According to LAK on r2SCAN geometries, bulk BP (F-43m) in which 1.56% of the phosphorus sites are occupied by tellurium (impurity density 6.7×10²⁰ cm⁻³) (periodic charge-neutral doping, pristine r2SCAN lattice constants, SOC not included) (remark: not checked against measurements) has a M_rms·V_cell for dopant scattering of electrons (q = 0.69 Å⁻¹, states 0.04 eV from E_c) of 23 eV Å³.
At the r2SCAN level, the P63mc phase of GaN incorporating 1.2×10²¹ Al atoms per cm³ in place of 2.78% of its Ga atoms (periodic charge-neutral doping, pristine r2SCAN lattice constants, SOC not included) (remark: not checked against measurements) shows a M_rms·V_cell for dopant scattering of electrons (q = 0.61 Å⁻¹, states 1.21 eV from E_c) of 18 eV Å³.
According to r2SCAN, Hf-substituted R3m InGaZnO4 (In-site fraction 4%, dopant density 4.9×10²⁰ cm⁻³) (Ga–Zn layer-segregated crystal, periodically repeated neutral dopant, fixed undoped r2SCAN cell, 3m-symmetric site, no spin–orbit coupling) (remark: not checked against measurements; another form is close in energy, and other methods may prefer it) has a M_rms·V_cell for dopant scattering of electrons (q = 0.50 Å⁻¹, states 0.80 eV from E_c) of 17 eV Å³.
At the LAK on r2SCAN geometries level, rutile GeO2 (P42/mnm) doped with Mo on 2.08% of the Ge sites (7.5×10²⁰ cm⁻³) (periodic charge-neutral doping, pristine r2SCAN lattice constants, SOC not included) (remark: not checked against measurements) shows a M_rms·V_cell for dopant scattering of electrons (q = 0.62 Å⁻¹, states 1.07 eV from E_c) of 35 eV Å³.
According to HSE06 on r2SCAN geometries, GaAs (F-43m) with Tl on 6.25% of the Ga sites (1.4×10²¹ cm⁻³) (periodic array of neutral dopants, at the undoped r2SCAN lattice, no spin-orbit coupling) (remark: not checked against measurements) has a M_rms·V_cell for dopant scattering of electrons (q = 1.11 Å⁻¹, states 0.41 eV from E_c) of 23 eV Å³.
According to LAK on r2SCAN geometries, rhombohedral InGaZnO4 (R3m) with B substituting for 25% of the Zn (3.1×10²¹ dopants per cm³) (host crystal with unmixed Ga and Zn layers at its undoped r2SCAN lattice constants, regularly spaced neutral dopants on sites with mirror symmetry only, without spin-orbit effects) (remark: not checked against measurements; the host is distorted throughout the cell; another form is close in energy, and other methods may prefer it) has a M_rms·V_cell for dopant scattering of electrons (q = 1.12 Å⁻¹, states 2.69 eV from E_c) of 55 eV Å³.
At the r2SCAN on r2SCAN+rVV10 geometries level, 2H-WS2 (P63/mmc) with 6.25% of the S atoms replaced by Se (2.3×10²¹ cm⁻³) (layered bulk crystal, periodic neutral dopants, pristine r2SCAN+rVV10 cell, no SOC) (remark: not checked against measurements) shows a M_rms·V_cell for dopant scattering of electrons (q = 1.14 Å⁻¹, states 0.01 eV from E_c) of 5 eV Å³.
At the TASK on r2SCAN geometries level, the P63mc phase of GaN incorporating 1.2×10²¹ As atoms per cm³ in place of 2.78% of its N atoms (periodic charge-neutral doping, pristine r2SCAN lattice constants, SOC not included) (remark: not checked against measurements) shows a M_rms·V_cell for dopant scattering of electrons (q = 0.61 Å⁻¹, states 1.21 eV from E_c) of 34 eV Å³.
At the LAK on r2SCAN geometries level, bulk InSb (F-43m) in which 6.25% of the antimony sites are occupied by selenium (impurity density 9.0×10²⁰ cm⁻³) (ordered doping with neutral centers, lattice parameters constrained to undoped r2SCAN+rVV10 values, excluding spin-orbit coupling) (remark: not checked against measurements) shows a M_rms·V_cell for dopant scattering of electrons (q = 0.96 Å⁻¹, states 0.72 eV from E_c) of 94 eV Å³.
According to LAK on r2SCAN geometries, bulk GaSb (F-43m) in which 3.12% of the antimony sites are occupied by tellurium (impurity density 5.5×10²⁰ cm⁻³) (ordered doping with neutral centers, lattice parameters constrained to undoped r2SCAN+rVV10 values, excluding spin-orbit coupling) (remark: not checked against measurements) has a M_rms·V_cell for dopant scattering of electrons (q = 0.89 Å⁻¹, states 0.14 eV from E_c) of 65 eV Å³.
At the r2SCAN level, bulk AlP (F-43m) in which 3.12% of the phosphorus sites are occupied by sulfur (impurity density 7.6×10²⁰ cm⁻³) (periodic charge-neutral doping, pristine r2SCAN lattice constants, SOC not included) (remark: not checked against measurements) shows a M_rms·V_cell for dopant scattering of electrons (q = 1.15 Å⁻¹, states 0.00 eV from E_c) of 47 eV Å³.
At the TASK on r2SCAN geometries level, wurtzite CdSe, space group P6₃mc (No. 186), doped with Br at 1.39% of the Se sites (2.4×10^20 cm^-3) (ordered doping with neutral centers, lattice parameters constrained to undoped r2SCAN+rVV10 values, excluding spin-orbit coupling) (remark: not checked against measurements) shows a M_rms·V_cell for dopant scattering of electrons (q = 0.30 Å⁻¹, states 0.56 eV from E_c) of 140 eV Å³.